{"compound": "tetragonal silver indium sulfide", "method": "HISS", "calculated largest gap near E_F [eV]": 1.942, "calculated E_LUMO − E_HOMO [eV]": 1.942, "lab value": "band gap = 1.88 eV (chalcopyrite, 300 K, direct)"}
{"compound": "pyrite-type CdSe2", "system": "neutral antisite Se on the Cd sublattice, Se-rich limit, 24-atom supercell", "method": "r²SCAN", "ΔE_f [eV]": 2.27}
{"compound": "hexagonal AgAu3Pd3(10-10) surface", "space_group": "No. 176", "system": "12.9 Å thick film", "method": "BEEF-vdW", "WF [eV]": 5.21}
{"compound": "MnPt3Cu", "space_group": "Cmcm", "system": "(001) surface, 7.7 Å film", "method": "PBEsol", "remark": "not the ground state", "total magnetic moment per atom [μB per atom]": 0.85}